{"formula": "BaZnAl", "sg": "Pmma, No. 51", "xc": "r2SCAN+rVV10", "cell volume per atom [A^3/atom]": 26.0}
{"formula": "Ni2Hf2Ta3O13", "sg": "Pm, No. 6", "xc": "GGA-PBE", "maximum magnetic moment on an individual atom [Bohr magnetons]": 0.79, "net magnetization [T]": 0.00, "magnitude of the spin polarisation P at the Fermi energy [%]": 0.0, "E(lowest non-FM order) − E(FM) [meV per magnetic atom]": -49}
{"formula": "Lu2Zr3Ga4", "sg": "Cmcm, No. 63", "xc": "r²SCAN", "calculated E_gap [eV]": 0.00}
{"formula": "TiTc2O6", "sg": "P21/c, No. 14", "xc": "r²SCAN", "ΔEf [eV/atom]": -2.22}
{"formula": "Ba2Mn2SbAs3", "sg": "Imm2", "xc": "r2SCAN+rVV10", "net magnetic moment μ [μB per atom]": 0.00}
{"formula": "Li3PO4", "sg": "I-42m", "xc": "r2SCAN0", "net magnetic moment μ [μB per atom]": 0.00}
{"formula": "TlLaS2", "sg": "R-3m, No. 166", "xc": "HSEsol", "calculated E_gap [eV]": 2.47}
{"formula": "half-Heusler LiCdSb", "xc": "r2SCAN+rVV10", "ΔEf [eV/atom]": -0.45}
{"formula": "MoNiP2", "sg": "P63/mmc, No. 194", "xc": "r²SCAN", "bulk modulus K [GPa]": 200}
{"formula": "Ac2NiCoO6", "sg": "R-3, No. 148", "xc": "r²SCAN", "maximum magnetic moment on an individual atom [Bohr magnetons]": 1.44, "net magnetization [T]": 0.29, "E(lowest non-FM order) − E(FM) [meV per magnetic atom]": 32}
{"formula": "silver bismuth diselenide", "sg": "P-3m1, No. 164", "xc": "HSEsol", "energy relative to competing phases [meV/atom]": 22}
{"formula": "Li2CdAl2Te5", "sg": "C2", "xc": "DD-r2SCANH with spin-orbit coupling", "DD-r²SCANH direct–fundamental gap difference Eg,dir − Eg [eV]": 0.01}
{"formula": "CsKSrBr4", "sg": "Imma, No. 74", "xc": "r²SCAN", "ΔEf [eV/atom]": -2.15}
{"formula": "β-plumbic oxide", "xc": "r2SCAN+rVV10", "net magnetic moment μ [μB per atom]": 0.00}
{"formula": "YRhPt2", "sg": "P4/mmm", "xc": "r²SCAN", "mass density [g cm⁻³]": 14.36, "E_coh [eV/atom]": 6.12, "total DOS at the Fermi energy [per eV per atom]": 0.94}
{"formula": "Na2Tl5", "sg": "P4/mbm", "xc": "r²SCAN", "cell volume per atom [A^3/atom]": 28.7}